Computed values

| formula | space group | system | functional | remark | result |
|---|---|---|---|---|---|
| tetragonal potassium metaaluminate | P4$_{1}$2$_{1}$2 | gap: HSE06, wavelength: 589, thickness: 500 | r²SCAN+rVV10 with independent particles and HSE06's gap, where absorption reaches 1 per μm | 1.07 eV above the gap | photon energy at which the absorption coefficient reaches 1 μm⁻¹ 6.71 eV |
| Ba2UO2Br2F4 | I4/mmm | gap: HSE06, wavelength: 318, thickness: 500 | r²SCAN with independent particles and HSE06's gap, where absorption reaches 1 per μm | - | photon energy at which the absorption coefficient reaches 1 μm⁻¹ 3.83 eV |
| Hg4BrF | I4mm | - | r²SCAN+rVV10 with independent particles and HSE06's gap, where absorption reaches 1 per μm | by direct transitions alone, 0.02 eV above the indirect gap | photon energy at which the absorption coefficient reaches 1 μm⁻¹ 0.81 eV |
| CsPt2S3 | R-3m | - | r²SCAN+rVV10 with independent particles and r²SCAN+rVV10's gap, where absorption reaches 1 per μm | by direct transitions alone, 0.07 eV above the indirect gap | photon energy at which the absorption coefficient reaches 1 μm⁻¹ 1.50 eV |
| tetragonal BaHfN$_{2}$ | P4/nmm | - | r²SCAN with independent particles and HSE06's gap, where absorption reaches 1 per μm | by direct transitions alone, 0.04 eV above the indirect gap | photon energy at which the absorption coefficient reaches 1 μm⁻¹ 2.33 eV |
| Ge2P2Se6 | Pc | gap: HSE06, wavelength: 589, thickness: 500 | r²SCAN+rVV10 with independent particles and HSE06's gap, where absorption reaches 1 per μm | by direct transitions alone, 0.18 eV above the indirect gap | photon energy at which the absorption coefficient reaches 1 μm⁻¹ 2.37 eV |
| LaScO3 | R3c | - | an independent-particle absorption spectrum (r²SCAN, shifted to HSE06's gap) | - | photon energy at which the absorption coefficient reaches 1 μm⁻¹ 6.05 eV; independent-particle electronic dielectric constant 4.23; difference in optical absorption threshold between polarizations 0.16 eV; abs. coeff. (589 nm) 0.00 per μm; refractive-index anisotropy at 589 nm 0.079; theoretical energy of the absorption threshold above the fundamental gap 0.18 eV |
| hexagonal actinium(III) chloride | P6$_{3}$/m | gap: HSE06, wavelength: 589, thickness: 500 | r²SCAN+rVV10 with independent particles and HSE06's gap, where absorption reaches 1 per μm | - | photon energy at which the absorption coefficient reaches 1 μm⁻¹ 6.91 eV |
| rhombohedral LiInHfBr$_{6}$ | R3 | gap: HSE06, wavelength: 589, thickness: 500 | r²SCAN with independent particles and HSE06's gap, where absorption reaches 1 per μm | by direct transitions alone, 0.14 eV above the indirect gap | photon energy at which the absorption coefficient reaches 1 μm⁻¹ 3.48 eV |
| trigonal Cs$_{3}$Sn$_{2}$Br$_{9}$ | P3m1 | - | r²SCAN+rVV10 with independent particles and HSE06's gap, where absorption reaches 1 per μm | by direct transitions alone, 0.16 eV above the indirect gap | photon energy at which the absorption coefficient reaches 1 μm⁻¹ 1.37 eV |
| trigonal Al$_{2}$WO$_{6}$ | P312 | - | r²SCAN+rVV10 with independent particles and G0W0's gap, where absorption reaches 1 per μm | by direct transitions alone, 0.20 eV above the indirect gap | photon energy at which the absorption coefficient reaches 1 μm⁻¹ 4.63 eV |
| orthorhombic HfGeTe$_{4}$ | Cmc2$_{1}$ | - | r²SCAN+rVV10 with independent particles and G0W0's gap, where absorption reaches 1 per μm | by direct transitions alone, 0.36 eV above the indirect gap | photon energy at which the absorption coefficient reaches 1 μm⁻¹ 1.21 eV |